1. cubic Al in Fm3̄m, step-edge kink (close-packed B step with triangular microfacets) on the (111) facet, modeled as a stepped and kinked (9 11 5) surface, not reconstructed, inter-kink distance = 7.1 Å, terrace width = 8.2 Å: r2SCAN+rVV10 on rescaled PBEsol geometries (remark: this method missed its lab check; not converged with the slab's thickness or the k-mesh) kink energy 107 meV, estimated mean kink–kink distance for noninteracting thermal kinks at T = 25 °C 9.6 nm, estimated mean kink–kink distance for noninteracting thermal kinks at T = 200 °C 2.3 nm, estimated mean kink–kink distance for noninteracting thermal kinks at T = 400 °C 1.2 nm
2. W in Im-3m, kink in the step along [-111] on the (211) surface, unreconstructed, from the vicinal (15 5 8) and (15 7 10) surfaces with kinks 8.2 Å apart and terraces 10.7 and 11.7 Å wide, mean of its two sorts of kink: r2SCAN+rVV10 on rescaled PBEsol geometries (remark: this method missed its lab check; not converged with the slab's thickness or the k-mesh) kink energy 444 meV, estimated mean kink–kink distance for noninteracting thermal kinks at T = 25 °C 4.4e+06 nm, estimated mean kink–kink distance for noninteracting thermal kinks at T = 200 °C 7300 nm, estimated mean kink–kink distance for noninteracting thermal kinks at T = 400 °C 290 nm